a mean-field microkinetic model on r²SCAN+rVV10//rev-vdW-DF2 (worse than guessing on published processes) run on Ru thermal ALD on Ru(0001) with Ru(dmpd)2 as precursor and N2H4 as co-reactant, doses: 10 Pa for 2 s then 100 Pa for 10 s, with 5 s purges, dmpd: 2,4-dimethylpentadienyl (remark: this model missed its lab check; the model has no sink for the precursor's carbon, so any that stays limits growth; self-limited growth) finished: net growth per cycle (GPC) of Ru at 400 °C = 1.1 atoms/nm²